First-principles data

monoclinic B4Mo3O15 (Pm), (010) facet
functional: r2SCAN
remark: may be polar
E_surf: 2.22 J/m2

NiFe2O4 (C2/m)
functional: r2SCAN+U
total magnetic moment per atom: 0.00 Bohr magnetons per atom
lab value: NiFe2O4 (spinel, Fd-3m): saturation moment per atom 0.343 μB